Calculations on Zr2Ta2C3 in C2/m with the Boltzmann equation for a metal (on r2SCAN's electron-phonon coupling, with PBEsol's spin-orbit correction) yield a mean free path of electrons at 300 K in r2SCAN, with any correction for spin-orbit coupling of 8.7 nm, a phonon-limited resistivity at 300 K in r2SCAN, with any correction for spin-orbit coupling of 21.83 μΩ cm, a resistivity at 300 K of a square wire 8 nm wide in r2SCAN, with any correction for spin-orbit coupling of 29.0 μΩ cm, a Drude lifetime of the electrons at 300 K in r2SCAN, with any correction for spin-orbit coupling of 14.7 fs, a ratio of the highest to the lowest resistivity by direction of 2.17 and a phonon-limited resistivity at 300 K along the best direction of 14.84 μΩ cm.

Calculations on epsilon-titanium monoxide with r²SCAN yield a root-mean-square Fermi velocity of 4.03 10⁵ m/s, a plasma frequency along a of 1.89 eV, a plasma frequency along b of 1.89 eV and a plasma frequency along c of 1.96 eV.